DFT results

At the TASK level, an O vacancy with added 2 H near the interface of amorphous Al2O3 on β-Ga2O3(-201) (3.3 Å into the β-Ga2O3 from interface 1) (remark: one site in one model; a metastable level in HSE06; the passivant doesn't stay bonded at the defect; the same calculation in HSE06 missed its lab check) shows an ε(+4/+3) above the β-Ga$_2$O$_3$ valence band maximum of 3.25 eV.